Simulation summary

Task: estimate the HSE06 result for Li<sub>2</sub>MoSe<sub>4</sub> (space group Fd-3m, cubic).
Answer: CBM effective mass 0.55 m_0

Task: estimate the LDA result for Sr<sub>2</sub>ScAuO<sub>6</sub> (space group Fm-3m, cubic) (at a pressure of 6 GPa) (remark: doubtful).
Answer: CBM effective mass 0.51 m_0

Task: estimate the rVV10 result for C<sub>4</sub>H<sub>12</sub>CuN<sub>2</sub>O<sub>4</sub> (space group P2<sub>1</sub>/c, monoclinic) (at a pressure of 1 GPa) (remark: doubtful: two programs disagree under rVV10).
Answer: CBM effective mass 4.32 m_0

Task: estimate the r²SCAN result for Ta3N5 (space group Cmcm) (-3% uniaxial strain along [001]).
Answer: CBM effective mass 0.48 m_0

Task: estimate the LDA result for Hg3PI3 (space group Pm) (on the lattice of Hg3AsI3).
Answer: CBM effective mass 0.07 m_0

Task: estimate the PBEsol result for Cd<sub>2</sub>Sn<sub>2</sub>S<sub>3</sub>Te (space group Cm, monoclinic) (cell parameters taken from Pb<sub>2</sub>Sn<sub>2</sub>S<sub>3</sub>Te).
Answer: CBM effective mass 0.25 m_0

In the lab, SiC (α, wurtzite, P63mc) shows an electron mass of 0.6 m_e.
Q: What does HSE06 give for SiC (space group I-4, tetragonal)?
A: The CBM effective mass is 0.28 m_0.

Task: estimate the rVV10 result for C<sub>6</sub>H<sub>14</sub>O<sub>5</sub> (space group C2, monoclinic) (at a pressure of 4.5 GPa).
Answer: CBM effective mass 2.90 m_0

Task: estimate the r²SCAN+D4+SOC result for C<sub>10</sub>H<sub>11</sub>NTe (space group P-1, triclinic).
Answer: CBM effective mass 2.50 m_0

Task: estimate the optB88-vdW result for CsKIn2O2 (space group Cm).
Answer: CBM effective mass 0.44 m_0

Q: What does r²SCAN+D3(BJ) give for C6H11AuCl2S3 (space group P212121) (+2% uniaxial strain along [001], other dimensions held)?
A: The CBM effective mass is 2.51 m_0.

Q: What does PBEsol give for Al<sub>7</sub>P<sub>3</sub>As<sub>3</sub>Sb (space group Imm2, orthorhombic) (remark: doubtful)?
A: The CBM effective mass is 0.51 m_0.

Task: estimate the r²SCAN result for K2Pt4SeS5 (space group Cm) (on the lattice of Rb2Pt4SeS5).
Answer: CBM effective mass 0.48 m_0

Q: What does LAK give for Na<sub>2</sub>TlAsO<sub>4</sub> (space group I-42m, tetragonal)?
A: The CBM effective mass is 0.70 m_0.

Task: estimate the HSE06 result for Cu<sub>2</sub>ZnSnS<sub>4</sub> (space group I-4, tetragonal) (at a pressure of 16 GPa).
Answer: CBM effective mass 0.21 m_0

Task: estimate the r²SCAN+D3(BJ) result for TiGeSeTe<sub>3</sub> (space group Cmc2<sub>1</sub>, orthorhombic).
Answer: CBM effective mass 0.66 m_0